delafossite AgInO2, Zn_In, sublattice concentration 1/7
functional: r²SCAN+D3(BJ)-ATM
remark: doubtful
total magnetic moment per cell: 0.981 Bohr magnetons